Within r²SCAN, a sheet of PdZrWSe6 (remark: doubtful) is found to have a WF of 5.65 eV.